Calculations on Zn2Hg2SeTe3 (Cm) with Stillinger-Weber (force field) yield a volume of 29.6 Å³/atom.
Calculations on neutral V_{Mg} (site 3 of 5) in Mg14InGa (No. 123) (periodic cell with 64 atoms) with r2SCAN yield a mean outward shift of the defect site's first shell of neighbours of -0.049 Å and a largest shift of a host atom of 0.166 Å.
With AM05, we obtain for Ge2Si2C (No. 44) (remark: doubtful: it includes the strain energy of another functional's geometry) a formation energy of 0.41 eV/atom.
With r2SCAN, we obtain for the Ni2CuAl4(010) surface (No. 38) (6.9 Å slab) a surface energy of 2.03 J/m2.
Calculations on the Sc2Te3(0001) surface (No. 167) (6.6 Å slab) with HISS+SOC (remark: doubtful: it includes the strain energy of another functional's geometry) yield a surface energy of 0.71 J/m2.
With PBEsol, we obtain for a (010)-oriented slab of PtCoGe (approximately 9 Å thick, indexed in the unit cell of the ordered structure) a lattice constant a of 3.773 Å, a lattice constant b of 5.806 Å, a mean distance to the nearest neighbour of 2.392 Å and a height between the outermost atoms of 7.514 Å.
Calculations on SrYPb6 (No. 225) with r2SCAN yield a density of states within about 0.4 eV of the Fermi level of 0.480 states/eV per atom.
Calculations on VW5Mo6 (Immm) with PBEsol yield a density of states within about 0.4 eV of the Fermi level of 0.506 states/eV per atom.
Calculations on CaMg14Hf (No. 123) with mTASK yield a density of states within about 0.4 eV of the Fermi level of 0.445 states/eV per atom.
With PET-OMat-S (machine-learned potential), we obtain for the Mn2Rh6B(111) surface (No. 225) (17.9 Å slab) a surface energy of 1.77 J/m2.
Calculations on U4Ir4TlIn (No. 83) with HISS yield a calculated band gap of 0.00 eV.
Calculations on Al2PAs (No. 160) with r2SCAN yield a lattice constant a of 3.940 Å and a lattice constant c of 77.24 Å.
Calculations on the TiIrO4(110) surface (No. 109) (6.9 Å slab) with PBEsol+DMFT yield a calculated band gap of 0.00 eV.
With HISS, we obtain for the MgCd4Se2Te3(010) surface (No. 8) (6.7 Å slab) a calculated smallest direct gap of 2.753 eV.
With r2SCAN, we obtain for the (100) surface of MnFe2Ni3 (C2/m) (7.4 Å film) a magnetic moment of 2.06 μB/atom.
With r2SCAN, we obtain for a neutral Ag-on-Al antisite (next to 4 Ag, 4 Al and 4 Mn) in Mn2AgAl3 (P4/mmm) (24-atom cell, from the pure elements) a formation energy of 0.67 eV.
Calculations on the NbFeGe(010) surface (No. 62) (7.6 Å slab) with r2SCAN+rVV10 yield a work function of 4.52 eV.
Calculations on the YScCS(11-20) surface (No. 160) (8.9 Å slab) with EV93 yield a calculated smallest direct gap of 0.391 eV.
Calculations on In4Ga2PAs5 (Pm) with SG4 yield a formation energy of -0.17 eV/atom.
Calculations on the LiCl2(100) surface (No. 2) (17.5 Å slab) with WC yield an electron affinity of 4.32 eV.
With r2SCAN, we obtain for In_{Hg} in MgHgZnSe3 (No. 156) (1 out of 4) a substitution energy of -0.10 eV.
With r2SCAN, we obtain for neutral Bi_{La} (next to 2 Bi, 8 La and 2 Sn) in La6SnBi (No. 123) (periodic cell with 32 atoms) a mean outward shift of the defect site's first shell of neighbours of -0.046 Å and a largest shift of a host atom of 0.323 Å.
With r2SCAN+rVV10, we obtain for the HfCoSi(010) surface (No. 62) (5.7 Å slab) a work function of 4.46 eV.
Calculations on Sn_{Ru} in Ti4RuAlN2 (No. 187) (1 out of 4) with r2SCAN (remark: doubtful) yield a substitution energy of -0.10 eV.